Calculated properties

## Ba2HfNbO6 in I4/mmm, Se substituting for O, 1 in 18
HSE results
DOS within ~0.4 eV of E_F: 0.211 states/eV per atom

## hafnium tantalum tungsten silicide HfTaW₂Si₂ in No. 42
r²SCAN results
DOS within ~0.4 eV of E_F: 0.623 states/eV per atom

## Cr3Si in Pm-3n, Ir substituting for Cr, 1 in 24
r²SCAN+rVV10 results
DOS within ~0.4 eV of E_F: 0.694 states/eV per atom

## La-Fe-Al compound LaFe₄Al₈ in No. 12
vdW-DF-C09 results
DOS within ~0.4 eV of E_F: 0.635 states/eV per atom
spin polarization near the Fermi level: -32.48 %
maximum local spin moment: 1.449 μ_B

## Fe4Pt3Ni7 in P4/mmm, Mn substituting for Ni (site 1 of 4), 14.3% Mn
GGA-PBEsol results
DOS within ~0.4 eV of E_F: 1.125 states/eV per atom
spin polarization near the Fermi level: -23.39 %
net spin magnetic moment per cell: 16.51 μ_B
maximum local spin moment: 2.721 μ_B

## Sn₃Ge₃Si in No. 8, N-on-Ge substitution (NGe) (site 3 of 6), 16.7% N-doped
GGA-PBEsol results
DOS within ~0.4 eV of E_F: 0.190 states/eV per atom

## LaFeCN in No. 129, Mn-on-Fe substitution (MnFe), 1 in every 8 substituted
r²SCAN+rVV10 results
DOS within ~0.4 eV of E_F: 0.262 states/eV per atom
spin polarization near the Fermi level: 38.63 %
net spin magnetic moment per cell: 14.18 μ_B
maximum local spin moment: 2.209 μ_B

## Y-Cu-Ga compound YCu₂Ga₂ in No. 139
HISS results
DOS within ~0.4 eV of E_F: 0.356 states/eV per atom

## Ta₄AlC₃ MAX phase, Au-on-Ta substitution (AuTa) (6-fold site), 12.5% Au-doped
r²SCAN-L results
DOS within ~0.4 eV of E_F: 0.325 states/eV per atom

## CsCl-type CoSi in Pm-3m
WC results
DOS within ~0.4 eV of E_F: 0.698 states/eV per atom
spin polarization near the Fermi level: -36.33 %
maximum local spin moment: 0.490 μ_B

## Zr3SnTe8 in P63mc, neutral Sn-on-Te antisite (site 4 of 4), 24-atom cell
HSEsol results
DOS within ~0.4 eV of E_F: 0.288 states/eV per atom

## lanthanum nickel gold antimonide La₂Ni₄AuSb₃ in No. 115, neutral Sb self-interstitial (Sbᵢ), periodic cell with 30 atoms
r²SCAN results
DOS within ~0.4 eV of E_F: 0.503 states/eV per atom

## Ta-Nb-Mo-Rh compound TaNbMoRh in No. 216, neutral Rh vacancy (VRh), periodic cell with 32 atoms
HSE results
DOS within ~0.4 eV of E_F: 0.634 states/eV per atom

## NbPt12Al3 in P4/mmm, In substituting for Al (site 2 of 2), 1 in 6
HSE results
DOS within ~0.4 eV of E_F: 0.364 states/eV per atom

## SnZrS2Se2 in P-1
rev-vdW-DF2 results
DOS within ~0.4 eV of E_F: 0.232 states/eV per atom

## barium lanthanum germanide BaLaGe₂ in No. 63
HSE results
DOS within ~0.4 eV of E_F: 0.562 states/eV per atom

## La-Y-In compound LaY₂In in No. 119
GGA-PBEsol results
DOS within ~0.4 eV of E_F: 1.165 states/eV per atom

## Pt-Pd-Zn compound Pt₅Pd₂Zn in No. 55, Mn-on-Pt substitution (MnPt) (site 3 of 3), 10% Mn-doped
r²SCAN results
DOS within ~0.4 eV of E_F: 0.874 states/eV per atom
spin polarization near the Fermi level: -0.39 %
net spin magnetic moment per cell: 5.487 μ_B
maximum local spin moment: 4.163 μ_B

## molybdenum zirconium nitride MoZr₂N₃ in No. 11
rMS-RPBEl results
DOS within ~0.4 eV of E_F: 0.359 states/eV per atom

## HfCuAl5 in P4/mmm, neutral Cu-on-Hf antisite, 28-atom cell
r²SCAN+SOC results
DOS within ~0.4 eV of E_F: 0.351 states/eV per atom

## hafnium titanium carbide Hf₃Ti₂C₅ in No. 71
HSE results
DOS within ~0.4 eV of E_F: 0.102 states/eV per atom

## Ni-Ag-Cu-Sn compound Ni₈AgCu₃Sn₄ in No. 123, Sb-on-Sn substitution (SbSn) (next to 4 Ag, 2 Cu and 8 Ni), 1 in every 8 substituted
r²SCAN results
DOS within ~0.4 eV of E_F: 0.531 states/eV per atom

## ZrTiNi2Ge4 in P4mm, Bi substituting for Ge (site 1 of 3), 1 in 16
BEEF-vdW results
DOS within ~0.4 eV of E_F: 0.689 states/eV per atom

## Pt5ZnAl2 in Cmmm
HSE03 results
DOS within ~0.4 eV of E_F: 0.161 states/eV per atom